First-principles data

1. Ba2Cu2F12Ga (P-1, No. 2): DFT-r2SCAN net spin moment 0.00 μ_B/atom
2. Mg14ZnCrO16 (Pmmm): r2SCAN+U site-projected magnetic moment of Cr 3.16 μ_B
3. SrNi2Ir3 (P6/mmm): DFT-r2SCAN imaginary part of the dielectric constant due to interband transitions at 0.5 eV 91, imaginary part of the dielectric constant due to interband transitions at 0.75 eV 65, imaginary part of the dielectric constant due to interband transitions at 1 eV 62, imaginary part of the dielectric constant due to interband transitions at 1.25 eV 41, imaginary part of the dielectric constant due to interband transitions at 1.5 eV 36, imaginary part of the dielectric constant due to interband transitions at 2 eV 30
4. AgInS4Te (Imma, No. 74): r2SCAN shifted to the HSE06 gap calculated absorption onset relative to the band gap 0.31 eV, direct absorption onset at α = 10 μm⁻¹ 2.20 eV, α_direct at λ = 589 nm 6.4 per μm, ideal PCE at 0.5 μm absorber thickness (direct transitions only) 23.3 %
5. ScH3 (Fm-3m): DFT-r2SCAN g(EF) 0.19 per eV per atom
6. ScPdCuAl (F-43m): DFT-r2SCAN wavelength of the reflectance dip 400 nm, dip reflectivity R_dip 29 %
7. AgAl3Sr2Zn4 (P-4m2, No. 115): DFT-r2SCAN E_f -0.25 eV/atom
8. Cs2Rb3ReO6 (C2/m): DFT-r2SCAN Re NQCC (absolute value) 108 MHz, highest NQR transition frequency for Re 31.2 MHz